DFT results

compound & system & method & remark & E_B(Cl 2p3/2) − E_B(Cl 2p3/2, Cl bonded to H in HCl gas) [eV] \\
\hline
(-111)-oriented monoclinic HfO2 after surface hydroxylation (2.3 × 10¹⁴ terminal and 2.3 × 10¹⁴ bridging OH groups/cm²) & Cl atom (in Cl4W; bonded to W) of the adsorbed product of the step O-H* + WCl5 → O-WCl4* + HCl, adsorbed at an areal density of 0.76/nm² & HSE06 ΔSCF on r2SCAN+rVV10 geometries & not checked against measurements; the product may have lower forms & -3.92 \\